Computed values

According to PET-OMAD-S (machine-learned potential), Ag3ZnAl6 [P-3m1] (remark: without LO-TO splitting) has a highest optical phonon frequency at Γ of 348 cm-1. At the DFT-r2SCAN level, C substituting for B (site 4 of 4) in B3Si [Imma] (1 in 24) shows a unit cell dimension a of 8.371 angstrom, a b-axis length of 12.56 angstrom, a c lattice constant of 6.139 angstrom, an average of the 6 shortest interatomic distances from the doping site of 1.776 angstrom and a change in cell volume per atom of -0.942 %.